## antifluorite Li₂O
r²SCAN+rVV10 results
volumetric mass density: 2.09 g/cm3
energy relative to competing phases: -735 meV/atom
atomisation energy per atom: 4.04 eV atom⁻¹
experimental value: density = 2.02 g/cm³, cohesive energy = 4.033 eV per atom

## Fe₂NdGe₂ (space group I4/mmm, No. 139)
r2SCAN results
volumetric mass density: 7.59 g/cm3
energy relative to competing phases: 6 meV/atom
density of states at the Fermi level: 0.42 per eV per atom

## VZnP₂S₆ (space group C2, No. 5)
r²SCAN+rVV10 results
volumetric mass density: 3.13 g/cm3
energy relative to competing phases: 15 meV/atom
atomisation energy per atom: 3.86 eV atom⁻¹

## CoFeY (space group Imma, No. 74)
r2SCAN results
volumetric mass density: 7.00 g/cm3
energy relative to competing phases: 72 meV/atom
atomisation energy per atom: 4.58 eV atom⁻¹
density of states at the Fermi level: 0.51 per eV per atom

## rhombohedral perovskite AlBiO₃
r2SCAN results
volumetric mass density: 8.47 g/cm3
energy relative to competing phases: 53 meV/atom
atomisation energy per atom: 5.14 eV atom⁻¹
experimental value: density = 8.201 g/cm³ (perovskite, from unit-cell volume)

## Mo₃InSe₃ (space group P6₃/m, No. 176)
r2SCAN results
volumetric mass density: 6.67 g/cm3
energy relative to competing phases: -4 meV/atom
atomisation energy per atom: 4.36 eV atom⁻¹

## Hg₃Te₂Cl₂ (space group I2₁3, No. 199)
r²SCAN+rVV10 results
volumetric mass density: 7.63 g/cm3
energy relative to competing phases: -58 meV/atom
atomisation energy per atom: 1.96 eV atom⁻¹
experimental value: density = 7.12 g/cm³ (powder)

## Rh₆MnRe (space group P4/mmm, No. 123)
r2SCAN results
volumetric mass density: 12.87 g/cm3
energy relative to competing phases: 2 meV/atom
atomisation energy per atom: 5.62 eV atom⁻¹
density of states at the Fermi level: 0.74 per eV per atom

## Ca2(O2)F2 (space group C2/m)
r²SCAN+rVV10 results
volumetric mass density: 3.22 g/cm3
energy relative to competing phases: 7 meV/atom
atomisation energy per atom: 5.23 eV atom⁻¹

## Al₂SbAs (space group I4̄2d, No. 122)
r²SCAN+rVV10 results
volumetric mass density: 4.04 g/cm3
energy relative to competing phases: 18 meV/atom
atomisation energy per atom: 3.74 eV atom⁻¹

## Cr₃GaS₆ (space group P3m1, No. 156)
r2SCAN results
volumetric mass density: 3.76 g/cm3
energy relative to competing phases: 5 meV/atom
atomisation energy per atom: 4.09 eV atom⁻¹
density of states at the Fermi level: 0.06 per eV per atom

## Fe2TiGa (space group Fm-3m)
OFR2 results
volumetric mass density: 7.96 g/cm3
density of states at the Fermi level: 0.84 per eV per atom